Computed values

## alpha-quartz SiO2 (P3221), Bi on Si's site, in its lowest form at each charge
DD-r2SCAN results
remark: the supercell may bias an open shell's anisotropy; not checked against measurements
minimum principal component of the elastic dipole tensor for q = 0 (positive = expansive): -1.3 eV
P_2 (q = 0), elastic dipole tensor eigenvalue with P_1 ≤ P_2 ≤ P_3 (positive for expansion): 6.1 eV
largest principal value of the elastic dipole tensor in charge state 0 (positive for lattice expansion): 9.5 eV

## tetragonal (P42/nmc) Hf0.5Zr0.5O2 with Sc on 6.25% of the cation sites and compensating vacancies on 1.56% of the O sites, clamped to the polar phase's (001) plane at -3% biaxial strain, in its own lowest orientation, one quasi-random Hf15Zr15Sc2O63 cell
r2SCAN+rVV10 results
effective coordination number around Sc: 6.4
average bond length l_av of Sc: 2.136 Å
effective coordination number around Hf: 6.6
average bond length l_av of Hf: 2.121 Å
effective coordination number around Zr: 6.8
average bond length l_av of Zr: 2.143 Å

## the reaction IrCl(CO)3(g) + 1/4 Si2H6(g) → Ir(s) + 1/2 SiCl2(g) + 3 CO(g) + 3/4 H2(g)
ωB97M-V with measured sublimation enthalpies results
remark: this method missed its lab check
ΔH_rxn(298 K): 0.92 eV

## C-doped (10-12)[1-210] symmetric tilt GB in hcp Ru, solute concentration at the boundary of 1 atom/0.69 nm²
RPBE results
remark: the same calculation in r2SCAN missed its lab check
segregation energy from interstitial solution in bulk ruthenium to the energetically most favourable site (negative if bound): -0.70 eV

## non-crystalline In–Ga–Zn oxide with [In]:[Ga]:[Zn] = 1:3:2, Ga atom (bonded to 4 O; 3.03 Å from the defect) at an O vacancy (charge +2; the missing O was bonded to 2 In and 1 Ga; nearest metals Ga at 2.0 Å, Ga at 2.4 Å, In at 2.4 Å, In at 3.0 Å and Ga at 3.0 Å)
HSE06 on r2SCAN geometries results
remark: such values missed their lab check; a learned potential made the glass; includes a lasting rearrangement of the glass
NQCC C_Q for Ga-71: 15.6 MHz

## diamond cubic Si, S–C defect pair (S_Si–C_i), charge +1, spin 1/2, about Cs symmetry, nucleus: S with 1 C at 1.74 Å and 2 Si at 2.26 Å, part of the defect, 1.74 Å from the atom with the most spin
r2SCAN on HSE06 geometries results
e²Qq/h of ³³S: 29.0 MHz
Voronoi spin population of the atom: 0.008 electrons

## the aqueous cleavage of the Si-Ge bond of SiF3-GeH3 (a cluster model of SiGe) by HF2⁻, 3 further explicit waters, etchant at 1 mol/L, associative path
ωB97M-V/SMD//B3LYP-D4 results
remark: this method missed its lab check; a structure keeps a stray imaginary mode
Gibbs free energy of the product complex relative to the separated reactants at 25 °C: -145.5 kJ mol⁻¹

## O atom loss from gaseous AsOF3 to form AsF3
CCSD(T)//ωB97X-D3(BJ) results
remark: not checked against measurements
0 K bond dissociation energy: 2.96 eV

## polar orthorhombic ZrO2 with Ge substituting for 6.25% of the cations, (001) film, 0% biaxial strain, Zr30Ge2O64 SQS cell, single domain, axis 1 = long axis, axis 3 ∥ P (fluorite reference)
r2SCAN+rVV10 results
remark: not checked against measurements
elastic stiffness C11: 310 GPa
elastic stiffness C22: 373 GPa
elastic stiffness C33: 382 GPa
elastic stiffness C23: 131 GPa
elastic stiffness C13: 96 GPa
elastic stiffness C12: 120 GPa

## amorphous Sc2O3, reaction Sc-O + H2O → Sc-OH + H-O of one molecule with one Sc-O bond, at one 2.31 Å bond picked as typical, with the attacked Sc bonded to 7 O, and the leaving O to 4 Sc at angles of 90°, 100° and 132° to the bond, at the transition state
r2SCAN+rVV10 results
remark: a learned potential made the glass; other bonds change too; a higher saddle may lie on the way
attacked-Sc Bader charge: 2.08 e
QTAIM charge of the leaving O atom: -1.41 e
q_Bader(O of the molecule): -1.33 e
AIM charge on the hydrogen atom being transferred: 0.60 e

## step in which adsorbed Al(C2H5)3 and adsorbed IrCl(CO)3 react to give adsorbed Al(C2H5)3Cl and adsorbed Ir(CO)3 on Al/Ir-terminated IrAl(110)
rev-vdW-DF2 results
remark: this method missed its lab check; a bond is so stretched that an adsorbate may be little more than its pieces; the barrier may be far too high, as the path may not begin at the reactant's lowest pose; no saddle was found on the path
maximum energy along the proposed reaction path, relative to the separately adsorbed reactants: 0.49 eV

## gaseous PH2Br, name: bromophosphine
ωB97M-V//ωB97X-D3(BJ) results
VIE: 9.95 eV

## atomic F adsorbed on chlorinated α-Al2O3(0001), with 5.1 terminal Cl and 5.1 bridging OH per nm², areal density of adsorbates: 0.73 nm⁻²
r2SCAN+rVV10 results
remark: distant slab atoms move, so it may depend on the cell's size; at best metastable, as a reacted form is lower in r2SCAN+rVV10
adsorbate net charge from Bader analysis: -0.83 e
adsorption-induced vacuum level shift: -0.32 eV
absolute Hirshfeld spin moment of the adsorbate: 0.07 μB

## gaseous Ir(SiH3)(CO)3, name: tricarbonyl(silyl)iridium
ωB97M-V without VV10//ωB97X-D3(BJ) results
remark: not checked against measurements
mean static electronic polarizability ⟨α⟩: 17.1 Å^3

## near-interface oxygen vacancy in a-HfO2/a-In3GaZn2O8, 2.8 Å into the amorphous In3GaZn2O8 from interface 2, total charge +1, reaction: H in the O vacancy → the vacancy + H on a nearby anion
HISS results
remark: one path at one site in one model; the products have a lower arrangement; not checked against measurements
barrier height for the reverse reaction: 1.05 eV

## slab model of the monoclinic HfO2 (010) surface (P21/c, free-standing, 6 cation layers), with 2 adsorbed H2O per face in a 26 Å² surface unit cell
r2SCAN+rVV10 results
remark: not checked against measurements
interlayer separation Δz between cation planes 1 and 2 (plane 1 at the surface, two-face average): 2.596 Å
interlayer separation Δz between cation planes 2 and 3 (plane 1 at the surface, two-face average): 2.595 Å
interlayer separation Δz between cation planes 3 and 4 (plane 1 at the surface, two-face average): 2.592 Å

## e + HfCl3(OH) → Cl + HfCl2(OH)+ + 2e (dissociative ionization, gas phase)
B2GP-PLYP-D3(BJ)//ωB97X-D3(BJ) results
remark: not checked against measurements
thermodynamic energy threshold E_thr at 0 K: 12.63 eV

## Ga(OH)2(H2O)–PH2 + H2O (aqueous Ga–P cleavage, GaP cluster model), hydrolyzed in pure water, 4 more waters included explicitly
r2SCAN-D4/SMD//B3LYP-D4 results
remark: this method missed its lab check; in ωB97M-V/SMD it lies below a neighboring minimum, so is no barrier from that side; includes the metal's uptake of water; the metal may hold too few waters
ΔG of TS2 vs. separated reactants (Ga–P cleavage, 25 °C): -4.5 kJ mol⁻¹

## intermediate in the aqueous cleavage of the Si-O bond of Si(OSiH3)2F-OSiH3 (a cluster model of SiO2) by acid hydrolysis with H3O⁺, 3 further explicit waters, etchant at 1 mol/L, associative path; at this point: adduct
B3LYP-D4/C-PCM results
d(Si–O) for the bond to the leaving group: 1.635 Å

## reaction TiCl3(NH3)(g) + e⁻ → TiCl3⁻(g) + NH3⁺(g) + e⁻
CCSD(T)//ωB97X-D3(BJ) results
remark: not checked against measurements; some of this molecule's thresholds have a large triples correction
thermodynamic energy threshold E_thr at 0 K: 9.48 eV

## gas-phase reaction Ni(EtCp)2 → Ni(cyclo[C(CH2)CHCHCHCH])(EtCp) + CH3
RPBE//PBE0-D3(BJ) results
remark: not checked against measurements
Δ_rH(298 K): 212.2 kJ mol⁻¹

## amorphous InGaZnO4 (cooled at 3 K/ps), O atom (bonded to 2 Ga and 1 Zn; to 1 In, 2 Ga and 1 Zn without the defect; 2.52 Å from the defect) at an O vacancy (charge 0; the missing O was bonded to 3 Ga; nearest metals Ga at 1.7 Å, Ga at 1.9 Å, Ga at 2.4 Å, Ga at 2.8 Å and Zn at 3.3 Å)
LAK on r2SCAN geometries results
remark: such values missed their lab check; a learned potential made the glass
¹⁷O NMR quadrupolar coupling parameter C_Q: 4.10 MHz

## a random wurtzite Ga0.833Sc0.167N alloy
DFT (r2SCAN) results
unit cell parameter a: 3.242 Å
lattice constant c: 5.206 Å
mean d(Ga-N): 1.956 Å
mean d(N-Sc): 2.073 Å

## amorphous Si3N4 with 4.3 NH2 and 4.3 NH per nm², reaction [CH3O3S]* + MoO2Cl2 → Cl* + [CH3O3S]MoO2Cl at a full inhibitor layer of methanesulfonic acid (bound by MeSO3H + NH2* → CH3SO3* + NH3; 3.4 per nm²), less one molecule per cell,, 1.16 nm² cell
optB88-vdW//r2SCAN+rVV10 results
remark: not checked against measurements; its edge-sharing tetrahedra may be unusually reactive; one patch of a glass that a learned potential made; the slab has a lower form
apparent barrier (transition state vs. separated reactants): 1.28 eV
activation barrier from the adsorbed state: 2.39 eV
energy of the adsorbed products relative to the separated reactants: -0.26 eV
ΔE_r for non-interacting reactants going to non-interacting products: 0.96 eV